Calculations on a two-dimensional (2D) nanosheet of rhombohedral antimony telluride (Sb2Te3) [#166] (2-layer) with DFT-HSE06 yield a calculated band gap of 0.60 eV. When bulk Sb2Te3 (rhombohedral, R-3m) is measured, the band gap is 0.3 eV. With SevenNet-l3i5 (machine-learned potential), we obtain for trigonal PbSbAsO6 [#163] a heat of formation of -1.34 eV/atom. With DFT-PBE, we obtain for orthorhombic Sr4In2PN(010) surface [#38] (film thickness 9.8 Å) an average nearest-neighbor distance of 2.762 Å, a film thickness measured between the outermost atomic centers of 8.754 Å and a minimum atomic pair distance r_min of 2.358 Å. Calculations on orthorhombic ordered NiGe0.5Si0.5(010) surface [#31] (film thickness 16.0 Å) with DFT-PBE yield a work function Φ of 4.64 eV. Calculations on V_Co^{0} in tetragonal cobalt (Co) [#139] (biaxially strained by +2.4% in the (001) plane, supercell of 27 atoms, pure-element chemical potentials) with DFT-PBE yield a defect formation enthalpy ΔHf of 1.85 eV. In the lab, Co (P63/mmc) shows a vacancy formation energy of 1.34 eV (positron angular correlation). Calculations on trigonal LuY2Ni3Sb3(11-20) surface [#156] (film thickness 4.5 Å) with DFT-PBE yield an average nearest-neighbor distance of 2.544 Å, a film thickness measured between the outermost atomic centers of 2.355 Å and a minimum atomic pair distance r_min of 2.449 Å. Calculations on a sheet of YCI with RPBE yield a D(E) averaged from about 0.4 eV below to about 0.4 eV above EF of 0.264 states/eV per atom. With DFT-r2SCAN, we obtain for N_C (site 6 of 6) in monoclinic MoSi5C6 [#8] (1 of 18 replaced) an a-axis length of 10.35 Å, a length of lattice vector b of 3.079 Å, a c-axis lattice parameter of 8.998 Å, an average distance from the dopant site to its 4 nearest neighbors of 1.917 Å and a change in average atomic volume of -0.349 %. Calculations on Hf2CN [P4/mmm] with DFT-r2SCAN yield a volume per atom of 12.0 Å³/atom. With DFT-HSE06, we obtain for orthorhombic Sc6AlInN8 [#25] a calculated band gap of 1.46 eV. Calculations on rock salt calcium telluride(110) surface (film thickness 4.5 Å) with LAK yield an ionisation energy of 5.00 eV. With DFT (LDA), we obtain for V_Nb^{0} in trigonal NbMoSSe3 [#156] (24-atom cell, μi = μi(pure element)) (remark: doubtful: it includes the strain energy of another functional's geometry) a defect formation enthalpy ΔHf of 4.88 eV. Calculations on SnSi3Ge4 [Cm] with DFT-r2SCAN yield a heat of formation of 0.06 eV/atom. Calculations on a (001) slab of cubic tin disulfide (SnS2) [#227] (film thickness 5.3 Å) with DFT-PBE yield a surface formation energy of 0.28 J/m^2. With PBE+D3(BJ), we obtain for Cd_In in hexagonal indium monotelluride (InTe) [#194] (1 of 16 replaced) (remark: doubtful: the moment doesn't fit the electron count, so bands are partly filled on this k-mesh) a total spin moment per cell of 0.520 Bohr magnetons and a largest local spin magnetic moment μ_spin of 0.022 Bohr magnetons. With DFT-PBE, we obtain for orthorhombic ordered In0.2Ga0.8P(100) surface [#44] (film thickness 5.9 Å) a calculated band gap of 0.60 eV. Calculations on a (001)-oriented slab of sodium thiophosphate (Na3PS4) (roughly 14 angstroms thick, using the ordered phase's crystallographic axes) with DFT-PBEsol yield an ionisation energy of 5.74 eV. Calculations on trigonal HgZnSSe(11-20) surface [#156] (film thickness 6.1 Å) with DFT-PBEsol yield an electron affinity χ of 4.20 eV. With DFT-PBEsol, we obtain for Pb_In in tetragonal ordered InP0.5As0.5 [#115] (dopant: Pb, 6.25%) (remark: doubtful) a total spin moment per cell of 0.500 Bohr magnetons and a largest local spin magnetic moment μ_spin of 0.057 Bohr magnetons. Calculations on a sheet of MgP2SnS6 [C2] (1 layer) with DFT (LDA) yield an ionisation energy of 5.84 eV. Calculations on a neutral Li interstitial in NiO [R-3m] (28-atom cell) with DFT-PBEsol yield a displacement d_max of the most displaced host atom of 0.280 Å. With DFT-PBEsol, we obtain for monoclinic PdNiSi2(001) surface [#11] (film thickness 5.9 Å) a work function Φ of 4.53 eV. With DFT (LDA), we obtain for a sheet of GeSSe [P3m1] (3 layers) (remark: doubtful) a work function Φ of 6.24 eV. With DFT-PBE, we obtain for the (11-20) surface of HfZr [P-6m2] (8.0 Å film) an average nearest-neighbor distance of 3.034 Å, a film thickness measured between the outermost atomic centers of 6.169 Å and a minimum atomic pair distance r_min of 3.009 Å.